Computed values

When an AlTi₂O₄(0 0 1) slab (Fd3̄m, #227) is calculated with r2SCAN+U, the H adsorption energy at an anion site is 0.72 eV.

When Y3InC (Pm-3m) is calculated with r2SCAN meta-GGA, the net magnetic moment μ is 0.0 μB per atom.

When BaTe₂O₆ (Cmcm, #63) is calculated with r2SCAN meta-GGA, the crystallographic density Dx is 6.12 g/cm³, the energy above the lowest-energy combination of other phases is -21 meV per atom and the cohesive energy Ec is 4.30 eV per atom.

When AuSi₁₅C₁₆ (I4̄3m, #217) is calculated with r2SCAN meta-GGA, the maximum magnetic moment on an individual atom is 0.33 μ_B, the magnetization is 0.00 T and the E(lowest non-FM order) − E(FM) is -34 meV per magnetic atom.